First-principles data

RuO4(g) + 2 N2H4(g) → Ru(s) + 2 N2(g) + 4 H2O(g) by rev-vdW-DF2 (remark: this method missed its lab check, putting depositions too far uphill) → reaction energy without zero-point or thermal corrections -6.83 eV, free energy of reaction, ΔGr, at 200 °C and a partial pressure of 1 bar for each gas -9.20 eV, free energy of reaction, ΔGr, at 300 °C and a partial pressure of 1 bar for each gas -9.65 eV, free energy of reaction, ΔGr, at 400 °C and a partial pressure of 1 bar for each gas -10.10 eV
reaction MoH2Cp2(g) + 10 HCOOH(g) → Mo(s) + 20 CO(g) + 16 H2(g) by optB88-vdW//rev-vdW-DF2 (remark: this method missed its lab check, putting depositions too far uphill) → reaction energy without zero-point or thermal corrections 21.80 eV, free energy of reaction, ΔGr, at 200 °C and a partial pressure of 1 bar for each gas 1.14 eV, free energy of reaction, ΔGr, at 300 °C and a partial pressure of 1 bar for each gas -2.33 eV, free energy of reaction, ΔGr, at 400 °C and a partial pressure of 1 bar for each gas -5.82 eV